Simulation summary

[ωB97M-V/SMD//B3LYP-D4] the first transition state in the aqueous cleavage of the Si-C bond of Si(OH)F2-CH2SiH3 (a cluster model of SiC or SiCO) by water (helped by NH3), 3 further explicit waters, etchant at 1 mol/L, associative path; at this point: Si-O forms and H transfer: Si–C(leaving group) Wiberg bond index = 0.79, q_IAO(central Si) = 1.89 e, IAO-derived partial atomic charge on the C being displaced = -1.12 e, WBI(Si–O, forming) = 0.25